Simulation summary

1. diamond cubic Si in Fd-3m, Al on Si's site next to Au on Si's site, charge +1, spin 1/2, about Cs symmetry, nucleus: Si with 3 Si at 2.34 to 2.36 Å and 1 Al at 2.42 Å, 6.13 Å from the atom with the most spin: HSE06 hybrid DFT local spin population from Voronoi analysis 0.038 electrons, net s-electron spin within the atom's projector augmented-wave sphere 0.002 electrons, p-orbital spin population in the atom's PAW sphere 0.017 electrons